SiO2 on Si0.5Ge0.5(001) strained to Si, Si dangling bond (backed by two Si and one Ge, a centre of the Pb family) near the interface, 0.9 Å into the Si0.5Ge0.5 from interface 1, total charge 0, reaction: Si• + HF → Si-F + H
functional: LC-ωPBE
remark: one path at one site in one model; the released atom ends up bonded, not free; an end point may not be fully relaxed; more than one step, with one saddle converged; not checked against measurements
energy of the transition state relative to the neutral dangling bond alone and HF in the gas: 1.25 eV